DFT results

We ran a learned potential, on slabs that it relaxed and DFT didn't on CrVO4-type InPO4 (Cmcm) and found that its mean surface energy of the equilibrium shape, from slabs that a learned potential relaxed and DFT didn't is 0.82 J/m², its share of the equilibrium shape on its main form of face, from slabs that a learned potential relaxed and DFT didn't is 89 %, its flatness of the equilibrium shape, from slabs that a learned potential relaxed and DFT didn't is 1.57, its elongation of the equilibrium shape, from slabs that a learned potential relaxed and DFT didn't is 1.05 and its sphericity of the equilibrium shape, from slabs that a learned potential relaxed and DFT didn't is 0.83.